{"formula": "O vacancy with added H near the interface of SiO2 on the polar faces of GaN", "case": "depth 0.7 Å in a-SiO2 from interface 1 with the Ga face (0001) of GaN", "xc": "r2SCAN", "remark": "one site in one model; includes a wider rearrangement of the stack; not checked against measurements", "binding energy (positive if bound) relative to interstitial H 3.9 Å into the amorphous SiO2 (Fermi level at the CBM of GaN) [eV]": 0.86}